As1 N3 O2 Si4 [P1, #1], P1 order with 42% unlike pairs by r²SCAN -> energy difference ΔE with respect to the P1 arrangement having 54% dissimilar-atom pairs -26.20 meV/atom